At the r2SCAN+U level, RuV2O6 [P21/c] (remark: the magnetic order is undecided) shows a largest atomic moment of 0.86 μB, a magnetisation of 0.25 T, a size of the spin polarisation at Fermi level of 5 % and a lead of parallel spins over the best other order of -17 meV per magnetic atom.
According to r2SCAN+U, the vanadium oxide V25O32 [No. 1] has a largest atomic moment of 2.12 μB, a magnetisation of 0.00 T and a lead of parallel spins over the best other order of -125 meV per magnetic atom.
At the r2SCAN level, the Co-Cu-Be compound Co5Cu3Be6 [No. 123] (remark: the magnetic order is undecided) shows a largest atomic moment of 2.00 μB, a magnetisation of 0.00 T, a size of the spin polarisation at Fermi level of 0.00 % and a lead of parallel spins over the best other order of -1 meV per magnetic atom.
According to r2SCAN, the copper magnesium oxide Cu2Mg2O3 [No. 25] has a largest atomic moment of 0.57 μB, a magnetisation of 0.00 T, a size of the spin polarisation at Fermi level of 0.00 % and a lead of parallel spins over the best other order of -39 meV per magnetic atom.
According to r2SCAN+U+rVV10, the chromium ruthenium oxide Cr2Ru2O11 [No. 2] has a largest atomic moment of 1.08 μB, a magnetisation of 0.00 T and a lead of parallel spins over the best other order of -175 meV per magnetic atom.
According to r2SCAN, the manganese aluminum tin germanide Mn4AlSnGe [No. 156] has a largest atomic moment of 3.62 μB, a magnetisation of 0.00 T, a size of the spin polarisation at Fermi level of 0.00 % and a lead of parallel spins over the best other order of -39 meV per magnetic atom.
At the r2SCAN level, the Sc-Ti-Mn compound ScTi2Mn [No. 129] shows a largest atomic moment of 3.88 μB, a magnetisation of 0.02 T and a size of the spin polarisation at Fermi level of 61 %.
At the r2SCAN level, the Mn-Ga-Al compound Mn3Ga2Al2 [No. 12] shows a largest atomic moment of 3.25 μB, a magnetisation of 0.00 T, a size of the spin polarisation at Fermi level of 0.00 % and a lead of parallel spins over the best other order of -84 meV per magnetic atom.
According to r2SCAN+rVV10, As2BaMn4Te2 [No. 139] has a largest atomic moment of 3.98 μB, a magnetisation of 0.00 T and a lead of parallel spins over the best other order of -429 meV per magnetic atom.
At the r2SCAN+rVV10 level, the zirconium ruthenium oxide ZrRu2O7 [No. 14] shows a largest atomic moment of 1.26 μB and a magnetisation of 0.00 T.
At the r2SCAN level, the titanium technetium oxide TiTcO4 [No. 65] shows a largest atomic moment of 1.61 μB, a magnetisation of 0.00 T and a lead of parallel spins over the best other order of -97 meV per magnetic atom.
According to r2SCAN+U, the cobalt tantalum oxide Co3TaO6 [No. 146] has a largest atomic moment of 2.58 μB, a magnetisation of 0.00 T and a lead of parallel spins over the best other order of -9 meV per magnetic atom.